## melt-quenched amorphous Ta2O5–SiO2–TeO2 (37 mol% Ta2O5, 13.7 mol% SiO2, 49.3 mol% TeO2)
r2SCAN+rVV10 results
remark: a learned potential made the glass
mean Born effective charge (BEC) on oxygen atoms: -2.34 e
mean Born effective charge (BEC) on silicon atoms: 4.02 e
mean Born effective charge (BEC) on tantalum atoms: 6.27 e
mean Born effective charge (BEC) on tellurium atoms: 4.23 e

## amorphous Si44Ge19Te37
r2SCAN+rVV10 results
remark: a learned potential made the glass
mean Born effective charge (BEC) on germanium atoms: 0.94 e
mean Born effective charge (BEC) on silicon atoms: 0.67 e
mean Born effective charge (BEC) on tellurium atoms: -1.31 e

## melt-quenched amorphous HfO2–Ta2O5–GeO2 (81.3 mol% HfO2, 9.9 mol% Ta2O5, 8.8 mol% GeO2)
r2SCAN+rVV10 results
remark: a learned potential made the glass
mean Born effective charge (BEC) on germanium atoms: 3.82 e
mean Born effective charge (BEC) on hafnium atoms: 5.06 e
mean Born effective charge (BEC) on oxygen atoms: -2.42 e
mean Born effective charge (BEC) on tantalum atoms: 5.58 e

## melt-quenched amorphous ZnO-Ga2O3 (molar ratio 86.4:13.6)
r2SCAN+rVV10 results
remark: a learned potential made the glass
mean Born effective charge (BEC) on gallium atoms: 2.81 e
mean Born effective charge (BEC) on oxygen atoms: -2.01 e
mean Born effective charge (BEC) on zinc atoms: 2.08 e

## melt-quenched amorphous SiO2–La2O3–BaO (59.4 mol% SiO2, 14.3 mol% La2O3, 26.3 mol% BaO)
r2SCAN+rVV10 results
remark: a learned potential made the glass
mean Born effective charge (BEC) on barium atoms: 2.65 e
mean Born effective charge (BEC) on lanthanum atoms: 3.90 e
mean Born effective charge (BEC) on oxygen atoms: -1.95 e
mean Born effective charge (BEC) on silicon atoms: 3.13 e

## melt-quenched amorphous La2O3–Nb2O5–HfO2–Bi2O3 (42.7 mol% La2O3, 16.2 mol% Nb2O5, 29.1 mol% HfO2, 12 mol% Bi2O3)
r2SCAN+rVV10 results
remark: a learned potential made the glass
mean Born effective charge (BEC) on bismuth atoms: 3.75 e
mean Born effective charge (BEC) on hafnium atoms: 4.92 e
mean Born effective charge (BEC) on lanthanum atoms: 4.26 e
mean Born effective charge (BEC) on niobium atoms: 5.44 e
mean Born effective charge (BEC) on oxygen atoms: -2.53 e

## melt-quenched amorphous Hf0.53Zr0.47O1.63N0.24
r2SCAN+rVV10 results
remark: a learned potential made the glass
mean Born effective charge (BEC) on hafnium atoms: 4.98 e
mean Born effective charge (BEC) on nitrogen atoms: -3.23 e
mean Born effective charge (BEC) on oxygen atoms: -2.62 e
mean Born effective charge (BEC) on zirconium atoms: 5.11 e

## amorphous In50Ga31W19 oxide
r2SCAN+rVV10 results
remark: a learned potential made the glass
mean Born effective charge (BEC) on gallium atoms: 3.01 e
mean Born effective charge (BEC) on indium atoms: 3.42 e
mean Born effective charge (BEC) on oxygen atoms: -2.07 e
mean Born effective charge (BEC) on tungsten atoms: 5.51 e